Calculated properties

When La2O5Sr2 [Cmce, #64] is calculated with DFT (r2SCAN), the ΔEf is -3.31 eV/atom.
We ran DFT (r2SCAN) on InNaSe2 [R-3m, #166] and found that its ΔEf is -1.01 eV/atom.
We ran DFT (r2SCAN) on barium disulfate [P-1, #2] and found that its ΔEf is -1.93 eV/atom.
We ran DFT (r2SCAN) on LiO6Sr3Ta [R-3c, #167] and found that its ΔEf is -3.08 eV/atom.
When LuAlO3 [Pnma] is calculated with DFT (r2SCAN), the ΔEf is -3.61 eV/atom.
When O3VY [C2/c, #15] is calculated with r²SCAN+U, the ΔEf is -3.24 eV/atom.
We ran DFT (r2SCAN) on Nb3RuTi2 [P63/mmc, #194] and found that its ΔEf is -0.06 eV/atom.
We ran DFT (r2SCAN) on Mg31O32Zn [Pm-3m, #221] and found that its ΔEf is -2.93 eV/atom.
In the lab, TiN (Fm-3m) shows a formation enthalpy of -337.86 kJ/mol (298 K). When rock-salt titanium(III) nitride [Fm-3m, #225] is calculated with DFT (r2SCAN), the ΔEf is -1.94 eV/atom.
When InSb4Te7 [P-3m1, #164] is calculated with r²SCAN+rVV10, the ΔEf is -0.17 eV/atom.
We ran DFT (r2SCAN) on HfTi3N4 [Cmmm] and found that its ΔEf is -1.91 eV/atom.
We ran r²SCAN+U on Sr2V3O9 [Cc] and found that its ΔEf is -2.85 eV/atom.
When K2Zn(H2P2O7)2·2H2O [P-1] is calculated with DFT (r2SCAN), the ΔEf is -1.87 eV/atom.
When YSAG (yttrium scandium aluminium garnet) is calculated with DFT (r2SCAN), the ΔEf is -3.71 eV/atom.
We ran DFT (r2SCAN) on O11Te4Y2 [C2/c, #15] and found that its ΔEf is -2.00 eV/atom.
When Ba4NiO8Sb [Cmmm, #65] is calculated with r²SCAN+U, the ΔEf is -2.45 eV/atom.
When Sm2Ti2O5S2 [I4/mmm] is calculated with DFT (r2SCAN), the ΔEf is -3.19 eV/atom.
When TiOBr [Pmmn] is calculated with r²SCAN+U+rVV10, the ΔEf is -2.44 eV/atom.
We ran DFT (r2SCAN) on Bi7O18Ta3 [C2/m, #12] and found that its ΔEf is -2.02 eV/atom.
We ran DFT (r2SCAN) on MgN2Ti [Pnma, #62] and found that its ΔEf is -1.53 eV/atom.
When Ag6F12Sn [R-3, #148] is calculated with DFT (r2SCAN), the ΔEf is -1.64 eV/atom.
When Ba4Co3NbO12 [P1, #1] is calculated with r²SCAN+U, the ΔEf is -2.38 eV/atom.
We ran DFT (r2SCAN) on NaZn(CO3)(OH) [Pc, #7] and found that its ΔEf is -1.61 eV/atom.
When NaBaPdH3 [P63/mmc] is calculated with DFT (r2SCAN), the ΔEf is -0.51 eV/atom.
We ran DFT (r2SCAN) on IrO6Sr3 [P21/c, #14] and found that its ΔEf is -2.29 eV/atom.
When BaCu2O4 [I41/a, #88] is calculated with DFT (r2SCAN), the ΔEf is -1.40 eV/atom.
We ran r²SCAN+rVV10 on Sn2Se3 [P-3m1] and found that its ΔEf is -0.43 eV/atom.
When AgGaOS [P21/c, #14] is calculated with DFT (r2SCAN), the ΔEf is -1.01 eV/atom.
We ran r²SCAN+rVV10 on MoS6W2 [P3m1, #156] and found that its ΔEf is -0.93 eV/atom.
When MgHgTe2 [P-4m2] is calculated with r²SCAN+rVV10, the ΔEf is -0.58 eV/atom.
We ran r²SCAN+U on NiO6Sr2Te [I4/m, #87] and found that its ΔEf is -2.23 eV/atom.
We ran DFT (r2SCAN) on Ba3CaO6Sn2 [P-3m1, #164] and found that its ΔEf is -2.54 eV/atom.